Calculations on monoclinic C15H14ClN5O4 in C2/c with r2SCAN+rVV10 yield an energy above hull of 416 meV/atom, a cohesive energy of 4.82 eV/atom and a density of 1.65 g/cm³.
Calculations on tetragonal Au1 Mo2 Ti3 in P4/mmm with r²SCAN yield a states at the Fermi level per eV per atom of its element (Ti 3d) of 0.80, a states at the Fermi level per eV per atom of its element (Mo 4d) of 1.02 and a states at the Fermi level per eV per atom of its element (Au 5d) of 0.11.
Calculations on monoclinic Ag2 F8 Ta1 in C2/m with r2SCAN+rVV10 yield an electrons per atom (filled shells, Ag 4d) of 9.6, a band centre from the Fermi level (filled shells, Ag 4d) of -1.81 eV, an electrons per atom (filled shells, Ta 5d) of 2.0, a band centre from the Fermi level (filled shells, Ta 5d) of -6.28 eV, an electrons per atom (filled shells, F 2p) of 5.6 and a band centre from the Fermi level (filled shells, F 2p) of -4.53 eV.
With r²SCAN, we obtain for Y2RuIr in Fm-3m an interband ε2 (3 eV) of 8.3 and an interband ε2 (5 eV) of 10.
Calculations on monoclinic As2 Ba1 La1 Se6 in P2_1/c with r2SCAN+rVV10 shifted to the HSE06 gap yield a computed onset above band gap of 0.40 eV, an onset of direct absorption at 10 per μm of 2.56 eV, a direct absorption at 589 nm of 0.22 per μm and an efficiency of an ideal solar cell 0.5 μm thick by direct absorption of 15.5 %.
Calculations on monoclinic Ag1 Ir3 O9 in P2_1/m with r²SCAN yield a states at the Fermi level of 0.56 per eV per atom.
Calculations on Mg4Ir2B3 in C2/m with r²SCAN yield a wavelength (dip in reflectance) of 490 nm and a reflectance (dip in reflectance) of 31 %.
Calculations on ScZnIn in Imm2 with r²SCAN yield a formation energy of -0.4 eV per atom.
With r²SCAN, we obtain for triclinic Cr2 O7 Rb2 in P-1 a hole mass (at 3° from c) of 5.3 m_e and a hole mass (at 16° from [1−10]) of 38 m_e.
Calculations on cubic Cu1 Mn1 Ni1 Pt1 in F-43m with r²SCAN yield a volume of 13 Å³ per atom.
Calculations on monoclinic Ca2 Ir3 Si5 in C2/c with r²SCAN yield an absorption of a small sphere in water (400 to 700 nm) of 16 μm²/μm³ and an absorption of a small sphere in water (700 to 1350 nm) of 6.0 μm²/μm³.
With r2SCAN+U, we obtain for RaMn2Am2O7 in I4/mmm a computed band gap with spin-orbit coupling of 0.00 eV.
With r²SCAN, we obtain for monoclinic Au1 Ga1 Mg3 in C2/m an interband ε2 (0.5 eV) of 131, an interband ε2 (0.75 eV) of 68, an interband ε2 (1 eV) of 42, an interband ε2 (1.25 eV) of 29, an interband ε2 (1.5 eV) of 23 and an interband ε2 (2 eV) of 21.
Calculations on monoclinic Br2 Ce1 Cl1 in P2_1/m with r2SCAN+U yield a mean Bader basin volume (Ce) of 19.8 Å³, a mean Bader basin volume (Br) of 33.6 Å³ and a mean Bader basin volume (Cl) of 26.9 Å³.
With r²SCAN, we obtain for Gd2WO6 in C2/c a gap slope with pressure of -26.5 meV/GPa, a computed gap slope with log volume of 3.24 eV, a computed least direct gap slope with log volume of 2.59 eV, a log moment slope with log volume of 0.02 and a hydrostatic bulk modulus of 122 GPa.
Calculations on monoclinic As1 Br5 Sr4 in C2/m with r2SCAN+rVV10 yield a mean Bader basin volume (Sr) of 20.1 Å³, a mean Bader basin volume (As) of 44.8 Å³ and a mean Bader basin volume (Br) of 44.1 Å³.